DFT results

PBE+D4 gives Ba$_{2}$BeN$_{2}$ (I4/mmm, no. 139) (remark: doubtful) a mean electron mass of 0.47 m_e.

SevenNet-l3i5 (machine-learned potential) predicts that NiAs-type SnCu (P63/mmc) (-2.4% biaxial strain in the (0001) plane) has an energy relative to the unstrained cell of 7.261 meV/atom and a mean in-plane stress, positive in tension of -2.476 GPa.